At the PBE+SOC level, a thin (001)-oriented layer of titanium silicide TiSi2 (t ≈ 8 Å, outermost Ti atoms replaced with Zr) shows a density of states within about 0.2 eV of the Fermi level of 0.570 states/eV per atom.

According to rev-vdW-DF2, the (11-20) surface of LaY (space group R3m) (7.4 Å film) has a density of states within about 0.2 eV of the Fermi level of 1.598 states/eV per atom.

At the PBE level, the (0 0 1) surface of chromium silicide CrSi (space group P213) (4.6 Å thin film) (remark: doubtful) shows a density of states within about 0.2 eV of the Fermi level of 0.633 states/eV per atom.

At the PBEsol level, the (1 0 0) surface of Hf4CN (space group Cmmm) (15.2 Å thin film) shows a density of states within about 0.2 eV of the Fermi level of 0.602 states/eV per atom.

At the PBE level, the (11-20) surface of titanium niobium nitride TiNbN2 (space group P-6m2) (8.8 Å thin film) (remark: doubtful: the run may have ended in a false, metastable or unconverged electronic or spin state) shows a density of states within about 0.2 eV of the Fermi level of 0.595 states/eV per atom, a spin polarisation near the Fermi level of 4.71 % and a largest spin moment on one atom of 0.289 μB.

At the LDA+SOC level, the (1 0 0) surface of copper arsenide Cu2As (space group P4/nmm) (9.4 Å thin film) shows a density of states within about 0.2 eV of the Fermi level of 0.306 states/eV per atom.

At the r2SCAN level, the (1 1 1) surface of NaTl-type ZnLi (14.0 Å thin film) (remark: doubtful) shows a density of states within about 0.2 eV of the Fermi level of 0.328 states/eV per atom.

According to PBE, the (1 1 0) surface of zirconium titanium silicide ZrTiSi4 (space group F222) (6.4 Å thin film) has a density of states within about 0.2 eV of the Fermi level of 0.531 states/eV per atom.

According to optB86b-vdW, a 2D form of TaHfS2Te2 (space group P2/m) (1L) has a density of states within about 0.2 eV of the Fermi level of 0.518 states/eV per atom.

At the PBEsol level, a (11-20) film of NbN (about 8 Å thick, with Zr for the outermost Nb) shows a density of states within about 0.2 eV of the Fermi level of 0.664 states/eV per atom.

According to PBE, the (11-20) surface of platinum telluride PtTe2 (space group P-3m1) (10.1 Å thin film) has a density of states within about 0.2 eV of the Fermi level of 0.466 states/eV per atom.

According to PBEsol, the (10-10) surface of CoCuSn2 (space group P-3m1) (6.9 Å film) has a density of states within about 0.2 eV of the Fermi level of 0.662 states/eV per atom.